Calculated properties

formula  space group  method  calculated fundamental gap including spin–orbit effects [eV]
La-Ag-Sn compound La₃Ag₂Sn  Cmmm, no. 65  r2SCAN  0.00